Computed values

PdIn [P6_3/mmc, No. 194] / rSCAN / mean atomic volume: 20.3 Å³ per atom
PdAgC4N4 [Cmcm, No. 63] / HSE06+D3(BJ) / theoretical VBM–CBM gap: 0.00 eV
PtNi2Zn [I-4m2] / rMS-RPBEl / density of states within about 0.2 eV of the Fermi energy: 0.740 states/eV per atom / mean carrier speed at the Fermi energy: 3.117 10⁵ m/s / degree of spin polarisation around E_F: -60.45 % / largest atomic spin magnetic moment: 0.831 Bohr magnetons
Au2Al2SSe3 [C2] / PET-OMAD-S+D3(BJ) (machine-learned potential) / mean atomic volume: 21.1 Å³ per atom
CuGeSbTe [R3m, No. 160], +3.6% shear strain between [0001] and [11-20] / HISS / density of states within about 0.2 eV of the Fermi energy: 0.061 states/eV per atom / elastic strain energy: 2.953 meV per atom / shear stress: 0.977 GPa
ZnHgSeTe [P3m1] / Stillinger-Weber (force field) / lowest Γ-point phonon frequency excluding acoustic modes (imaginary reported as negative): 28.39 cm⁻¹
ordered ZnSe0.75Te0.25 [Cm, No. 8] / PBEsol+D3 (remark: without LO-TO splitting) / top zone-centre optical mode: 243 cm⁻¹
TaNi2Al [Immm, No. 71] / r2SCAN meta-GGA / calculated density: 10.34 g/cm^3 / average nearest-neighbor distance ⟨d_NN⟩: 2.568 Å / average bond length from Ta to its 8 closest atoms: 2.570 Å
Cu3AgCl4 [I-42m, No. 121], -1.6% biaxial strain in the (001) plane / HSE06 hybrid DFT / unit-cell edge length a: 5.522 Å / lattice parameter c: 11.39 Å / calculated density: 4.210 g/cm^3 / average nearest-neighbor distance ⟨d_NN⟩: 2.391 Å / minimum first-shell coordination distance d_min of Cu: 2.360 Å / longest Cu–neighbour distance in the first coordination sphere: 2.364 Å
Cr2Fe [Cmcm, No. 63] / OFR2 / magnetic moment: 0.61 μB per atom
YHf2 [R-3m] / MACE-MPA-0 (machine-learned potential) / C44: 39.74 GPa / Poisson's ratio (Hill): 0.290 / polycrystalline P-wave velocity: 3.698 km/s / polycrystalline transverse sound velocity: 2.011 km/s / Debye temperature Θ_D from the average sound velocity: 228.3 K
Sn2SiGe2 [Cm] / BLYP / density of states within about 0.2 eV of the Fermi energy: 0.053 states/eV per atom